* amorphous indium gallium oxide with an atomic In:Ga ratio of 3:1, In atom (bonded to 7 O; 3.88 Å from the defect) at interstitial H (charge -1; as H on metal; nearest metals Ga at 1.6 Å, Ga at 2.9 Å, In at 2.9 Å, In at 3.0 Å and Ga at 3.2 Å): HSE06 on r2SCAN geometries (remark: such values missed their lab check, which had only other elements; a learned potential made the glass; usually not the lowest form at this charge) ¹¹⁵In quadrupolar coupling constant C_Q 204 MHz
* amorphous In-Ga-Zn oxide (In:Ga:Zn = 10:1:1), In atom (with a share of the trapped electrons; neighbours O at 2.14, 2.15, 2.17 and 2.30 Å; nearest metal In at 3.00 Å; 1.72 Å from the defect) at an O vacancy (charge 0; the missing O was bonded to 4 In; nearest metals In at 1.7 Å, In at 2.0 Å, In at 2.5 Å, In at 2.9 Å and Zn at 3.7 Å): HSE06 on r2SCAN geometries (remark: such values missed their lab check, which had only other elements; a learned potential made the glass) ¹¹⁵In quadrupolar coupling constant C_Q 132 MHz, asymmetry parameter η of the electric field gradient tensor 0.70